Calculated properties

initially unpassivated, dimerized silicon (100) in the buckled p(2×2) structure, after adsorbing 13.5 iodine atoms per nm², removal of one surface atom as SiI4(g), A = 1.18 nm² per surface cell by rev-vdW-DF2//r2SCAN+rVV10 (remark: not checked against measurements; a rebuilt layer, which a real surface needn't reach; an upper bound) → removal energy (at the easiest site found, with any ligands taken from the surface) 0.25 eV
HF/hydroxylated m-ZrO2(001), θ(HF) = 5.6 nm⁻², bridging OH before adsorption 7.5 nm⁻², removal of one surface atom as H2O(g), A = 1.07 nm² per surface cell by rev-vdW-DF2//r2SCAN+rVV10 (remark: not checked against measurements; a lower structure may exist; a rebuilt layer, which a real surface needn't reach; an upper bound) → removal energy (at the easiest site found, with any ligands taken from the surface) 0.96 eV
H-covered GaAs(110) at a coverage of 3.0 H atoms/nm², starting from the clean surface, removal of one surface atom as GaH3(g), A = 1.35 nm² per surface cell by RPBE//r2SCAN+rVV10 (remark: not checked against measurements; an upper bound) → removal energy (at the easiest site found, with any ligands taken from the surface) 2.78 eV
pristine p(2×2)-reconstructed Si0.5Ge0.5(100) slab with tilted dimers after Cl adsorption at 1.6 per nm², removal of one surface atom as SiCl(g), A = 1.23 nm² per surface cell by r2SCAN+rVV10 (remark: not checked against measurements; an upper bound; one random arrangement of the alloy) → removal energy (at the easiest site found, with any ligands taken from the surface) 5.04 eV
initially bare Cu2O(111) surface at HCl coverage of 9.7 nm⁻², removal of one surface atom as CuCl(g), A = 1.24 nm² per surface cell by RPBE//r2SCAN+rVV10 (remark: not checked against measurements; a rebuilt layer, which a real surface needn't reach; an upper bound) → removal energy (at the easiest site found, with any ligands taken from the surface) 1.68 eV
Ge(100)-(2×1) with one OH and one H on each dimer, all OH on the same side of the dimer row, removal of one surface atom as GeH(g), A = 1.28 nm² per surface cell by RPBE//r2SCAN+rVV10 (remark: not checked against measurements; an upper bound) → removal energy (at the easiest site found, with any ligands taken from the surface) 4.40 eV
Cl-covered ZrN(100) at a coverage of 14.3 Cl atoms/nm², starting from the clean surface, removal of one surface atom as ZrCl3(g), A = 0.84 nm² per surface cell by r2SCAN+rVV10 (remark: not checked against measurements; a rebuilt layer, which a real surface needn't reach; an upper bound; its electronic state is in doubt; the slab may be too thin; this coverage is unstable against its neighbours, or a lower structure was missed) → removal energy (at the easiest site found, with any ligands taken from the surface) 2.78 eV
Cl-for-OH exchanged GaN(10-10) at 4.1 per nm², with one OH on each top Ga and one H on each top N before the exchange, removal of one surface atom as GaCl3(g), A = 0.99 nm² per surface cell by HSE06//r2SCAN+rVV10 (remark: not checked against measurements; an upper bound) → removal energy (at the easiest site found, with any ligands taken from the surface) 5.46 eV
initially bare Ru(10-10), after adsorbing 1.1 I per nm², removal of one surface atom as Ru(g), 0.92 nm² cell by rev-vdW-DF2//r2SCAN+rVV10 (remark: not checked against measurements; an upper bound; its electronic state is in doubt; r2SCAN+rVV10's magnetism here may be an artefact) → removal energy (at the easiest site found, with any ligands taken from the surface) 8.24 eV
otherwise bare amorphous InGaZnO4 slab carrying 6.0 adsorbed HBr per nm², removal of one surface atom as GaBr3(g), A = 1.16 nm² per surface cell by r2SCAN+rVV10 (remark: not checked against measurements; a rebuilt layer, which a real surface needn't reach; an upper bound; one patch of a glass that a learned potential made) → removal energy (at the easiest site found, with any ligands taken from the surface) 2.93 eV
initially clean Rh(100) after adsorption of 10.5 S atoms per nm², removal of one surface atom as Rh(g), A = 1.15 nm² per surface cell by rev-vdW-DF2//r2SCAN+rVV10 (remark: not checked against measurements; a rebuilt layer, which a real surface needn't reach; an upper bound; r2SCAN+rVV10's magnetism here may be an artefact) → removal energy (at the easiest site found, with any ligands taken from the surface) 6.58 eV
hydroxylated α-Al2O3(1-102), with 4.1 terminal OH and 4.1 bridging OH per nm², after replacing 8.2 OH per nm² by F, removal of one surface atom as AlF3(g), A = 1.22 nm² per surface cell by HSE06//r2SCAN+rVV10 (remark: not checked against measurements; a rebuilt layer, which a real surface needn't reach; an upper bound; the starting surface has a lower form) → removal energy (at the easiest site found, with any ligands taken from the surface) 4.55 eV